formula  symmetry  method  result
As₃LiSi₂  Cc, No. 9  r²SCAN with spin–orbit coupling  r2SCAN gap with the coupling 0.86 eV
Mg-Ti-Zn compound Mg₅TiZn₆  Cmmm, No. 65  r²SCAN  reflectance (450 nm) 68 %; reflectance (550 nm) 66 %; reflectance (633 nm) 67 %; reflectance (650 nm) 67 %